Calculated properties

| formula | space group | system | method | remark | ⁷³Ge NQCC (eQV_zz/h) [MHz] | site spin magnetisation (Voronoi-cell integration) [electrons] |
|---|---|---|---|---|---|---|
| α-quartz GeO2 | P3121 | N on O's site next to Y on Ge's site, charge +1, spin 1/2, about C1 symmetry, nucleus: Ge with 3 O at 1.73 to 1.79 Å and 1 N at 1.89 Å, part of the defect, 1.89 Å from the atom with the most spin | DD-PBE0 on HSE06 geometries | a lower, rearranged state exists | 27.3 | 0.001 |